First-principles data

formula; space group; case; method; remark; result
rutile (TiO₂); -; Hg_Ti defect, net magnetization 0 μB (q = +2), 1 μB (q = +1); r2SCAN; "one charge is never the lowest (negative U); depends on the cell's size; such barriers missed their lab check, and real ones can be far lower"; "classical capture barrier from the configuration-coordinate curves (electron capture at charge +2) 0.24 eV; Marcus capture barrier (electron capture at charge +2) 0.34 eV"
hexagonal La₂O₃; #164; Sn_La defect, spin state with total moment 0 μB for defect charge +1 and 1 μB for defect charge 0, metastable form of the defect at charge 0; HSE06; "one charge is never the lowest (negative U); the carrier changes its orbital on the way; one vibration describes it poorly; from an extrapolated curve; such barriers missed their lab check, and real ones can be far lower"; "classical capture barrier from the configuration-coordinate curves (electron capture at charge +1) 0.03 eV; Marcus capture barrier (electron capture at charge +1) 0.02 eV"
Ge; -; P_Ge-As_Ge complex, net magnetization 0 μB (q = +2), 1 μB (q = +1); HSE06; "the pair isn't bound at some charges; from an extrapolated curve; such barriers missed their lab check, and real ones can be far lower"; "classical capture barrier from the configuration-coordinate curves (electron capture at charge +2) 0.24 eV; Marcus capture barrier (electron capture at charge +2) 0.08 eV; Marcus capture barrier (hole capture at charge +1) 0.00 eV"
monoclinic ZrO₂; -; Mg_Zr defect, net magnetization 0 μB (q = 0), 1 μB (q = -1); r2SCAN; "one charge is never the lowest (negative U); one vibration describes it poorly; from an extrapolated curve; such barriers missed their lab check, and real ones can be far lower"; "classical capture barrier from the configuration-coordinate curves (electron capture at charge 0) 0.02 eV; Marcus capture barrier (electron capture at charge 0) 0.03 eV"
wurtzite ZnO; P63mc; Si on Zn's site next to interstitial H, net spin 1 μB at charge +2 and 0 μB at charge +1; HISS; "one charge is never the lowest (negative U); the pair isn't bound at some charges; such barriers missed their lab check, and real ones can be far lower"; "classical capture barrier from the configuration-coordinate curves (electron capture at charge +2) 0.03 eV; Marcus capture barrier (electron capture at charge +2) 0.01 eV; classical capture barrier from the configuration-coordinate curves (hole capture at charge +1) 0.00 eV; Marcus capture barrier (hole capture at charge +1) 0.00 eV"
bixbyite In₂O₃; #206; V_In-F_O complex, 6-fold O-coordinated In site, mean distance 2.19 Å, total magnetic moment 1 μB for q = -1 and 0 μB for q = -2; DD-r2SCAN; "one charge is never the lowest (negative U); such barriers missed their lab check, and real ones can be far lower"; "classical capture barrier from the configuration-coordinate curves (electron capture at charge -1) 0.00 eV; Marcus capture barrier (electron capture at charge -1) 0.00 eV"
Si; -; Sn_Si-N_Si complex, net magnetization 1 μB (q = 0), 0 μB (q = -1); HSE06; such barriers missed their lab check, and real ones can be far lower; "classical capture barrier from the configuration-coordinate curves (electron capture at charge 0) 0.00 eV; Marcus capture barrier (electron capture at charge 0) 0.00 eV; Marcus capture barrier (hole capture at charge -1) 0.59 eV"
theta-Al₂O₃; -; Hᵢ defect, net magnetization 1 μB (q = 0), 0 μB (q = -1); DD-r2SCAN; "one charge is never the lowest (negative U); such barriers missed their lab check, and real ones can be far lower"; "classical capture barrier from the configuration-coordinate curves (electron capture at charge 0) 0.12 eV; Marcus capture barrier (electron capture at charge 0) 0.23 eV; classical capture barrier from the configuration-coordinate curves (hole capture at charge -1) 0.83 eV; Marcus capture barrier (hole capture at charge -1) 0.30 eV"
GaN; -; Fᵢ-Fe_Ga complex, spin state with total moment 3 μB for defect charge +1 and 4 μB for defect charge 0, metastable form of the defect at charge 0; HSE06; "the same atoms are lower as another defect; may be a broken-symmetry spin state; the pair isn't bound at some charges; such barriers missed their lab check, and real ones can be far lower"; classical capture barrier from the configuration-coordinate curves (hole capture at charge 0) 0.05 eV
beta-Ga₂O₃; -; V_O-N_O complex, O sites: CN = 4 to Ga, d_avg = 2.01 Å, and CN = 3 to Ga, d_avg = 1.87 Å, M = 0 μB (q = +3), 1 μB (q = +2); DD-r2SCAN; "a lower electronic state was found; the pair isn't bound at some charges; the host also self-traps holes; such barriers missed their lab check, and real ones can be far lower"; classical capture barrier from the configuration-coordinate curves (hole capture at charge +2) 0.28 eV
cubic Sc₂O₃; #206; V_Sc defect, 6-fold O-coordinated Sc site, mean distance 2.12 Å, total magnetic moment 1 μB for q = -2 and 0 μB for q = -3; HISS; "one charge is never the lowest (negative U); such barriers missed their lab check, and real ones can be far lower"; "classical capture barrier from the configuration-coordinate curves (electron capture at charge -2) 1.68 eV; Marcus capture barrier (electron capture at charge -2) 1.62 eV; Marcus capture barrier (hole capture at charge -3) 0.07 eV"
molybdenite (MoS₂); #194; N_S defect, net magnetization 1 μB (q = 0), 0 μB (q = -1); DD-r2SCAN; "from an extrapolated curve; such barriers missed their lab check, and real ones can be far lower"; classical capture barrier from the configuration-coordinate curves (hole capture at charge -1) 0.76 eV
monoclinic HfO₂; #14; Sn_Hf-C_O complex, 3-fold Hf-coordinated O site, mean distance 2.08 Å, total magnetic moment 1 μB for q = +3 and 0 μB for q = +2; DD-r2SCAN; "it has rearranged away from the named sites; one charge is never the lowest (negative U); such barriers missed their lab check, and real ones can be far lower"; "classical capture barrier from the configuration-coordinate curves (electron capture at charge +3) 1.21 eV; Marcus capture barrier (electron capture at charge +3) 1.24 eV"
bixbyite yttrium sesquioxide; -; Y-site Mn, on the Y site with 6 O neighbours at a mean 2.28 Å, net spin 3 μB at charge +1 and 4 μB at charge 0; r2SCAN; "from an extrapolated curve; such barriers missed their lab check, and real ones can be far lower"; classical capture barrier from the configuration-coordinate curves (electron capture at charge +1) 0.47 eV
α-quartz SiO2; P3221; S on O's site next to interstitial H, net spin 1 μB at charge 0 and 0 μB at charge -1, in a metastable form at charge 0; r2SCAN; "one charge is never the lowest (negative U); such barriers missed their lab check, and real ones can be far lower"; "classical capture barrier from the configuration-coordinate curves (electron capture at charge 0) 1.88 eV; Marcus capture barrier (electron capture at charge 0) 0.83 eV; Marcus capture barrier (hole capture at charge -1) 0.69 eV"
zircon-type HfSiO₄; -; Co_Hf defect, net magnetization 5 μB (q = 0), 4 μB (q = -1); DD-r2SCAN; "the carrier moves to other atoms on the way, and a lower barrier may exist; such barriers missed their lab check, and real ones can be far lower"; "classical capture barrier from the configuration-coordinate curves (hole capture at charge -1) 0.15 eV; Marcus capture barrier (hole capture at charge -1) 0.02 eV"
InGaZnO₄; #10; Si_Ga-N_O complex, ordered cation arrangement, O site bonded to 2 Ga and 2 Zn at 2.03 Å on average, net magnetization 1 μB (q = +3), 0 μB (q = +2); r2SCAN; "the pair isn't bound at some charges; one charge would lose its carrier to a band; from an extrapolated curve; such barriers missed their lab check, and real ones can be far lower"; "classical capture barrier from the configuration-coordinate curves (electron capture at charge +3) 0.07 eV; Marcus capture barrier (electron capture at charge +3) 0.11 eV; Marcus capture barrier (hole capture at charge +2) 0.49 eV"
zincblende SiC; -; B_Si defect, net magnetization 1 μB (q = 0), 0 μB (q = -1); DD-r2SCAN; such barriers missed their lab check, and real ones can be far lower; classical capture barrier from the configuration-coordinate curves (electron capture at charge 0) 0.21 eV
cubic BAs; #216; Hᵢ defect, spin state with total moment 1 μB for defect charge 0 and 0 μB for defect charge -1, metastable form of the defect at charge -1; HSE06; such barriers missed their lab check, and real ones can be far lower; "classical capture barrier from the configuration-coordinate curves (electron capture at charge 0) 0.09 eV; Marcus capture barrier (electron capture at charge 0) 0.03 eV"
sinoite (Si₂N₂O); -; Co_Si defect, net magnetization 6 μB (q = +1), 5 μB (q = 0); DD-r2SCAN; "from an extrapolated curve; such barriers missed their lab check, and real ones can be far lower"; classical capture barrier from the configuration-coordinate curves (hole capture at charge 0) 0.03 eV
CdTe; -; Cu_Cd defect, net magnetization 1 μB (q = 0), 0 μB (q = -1); DD-r2SCAN; "from an extrapolated curve; such barriers missed their lab check, and real ones can be far lower"; classical capture barrier from the configuration-coordinate curves (hole capture at charge -1) 0.23 eV
AlN; -; P_Al defect, net magnetization 1 μB (q = -1), 0 μB (q = -2); HSE06; "one charge is never the lowest (negative U); such barriers missed their lab check, and real ones can be far lower"; "classical capture barrier from the configuration-coordinate curves (electron capture at charge -1) 0.00 eV; Marcus capture barrier (electron capture at charge -1) 0.01 eV"
HfZrO₄; #7; V_O-Mg_Hf complex, on the O sublattice with 2 Hf and 1 Zr neighbours, average bond length 2.11 Å, total magnetization 1 μB for q = +1 and 0 μB for q = 0; DD-r2SCAN; "one charge is never the lowest (negative U); the host also self-traps holes; from an extrapolated curve; such barriers missed their lab check, and real ones can be far lower"; "classical capture barrier from the configuration-coordinate curves (hole capture at charge 0) 0.01 eV; Marcus capture barrier (hole capture at charge 0) 0.01 eV"
zincblende ZnS; -; P_S defect, net magnetization 0 μB (q = +3), 1 μB (q = +2); HSE06; "it has rearranged away from the named sites; one charge is never the lowest (negative U); one vibration describes it poorly; from an extrapolated curve; such barriers missed their lab check, and real ones can be far lower"; "classical capture barrier from the configuration-coordinate curves (electron capture at charge +3) 0.53 eV; Marcus capture barrier (electron capture at charge +3) 0.35 eV; Marcus capture barrier (hole capture at charge +2) 0.38 eV"